[r2SCAN+rVV10] Sr(OH)F (P4/nmm): net moment = 0.00 μB per atom